| formula | case | functional | bonded Ga–Cl distance [Å] | Ga(adsorbate)-O(surface) bond distance [Å] | height h above the top non-H atom of the adsorbate-free slab [Å] |
|---|---|---|---|---|---|
| clean α-Al2O3(0001) surface | Ga atom (bonded to 3 Cl, and to 3 O of the surface) of intact adsorbed GaCl3, surface coverage 0.73 nm⁻² | r²SCAN+rVV10 | 2.39 | 1.98 | 1.2 |